Computed values

Compound & Symmetry & System & Functional & Surface energy [J/m2] \\
\hline
orthorhombic Y3Co2 & Pnnm & (100) surface plane & r²SCAN+rVV10 & 1.4 \\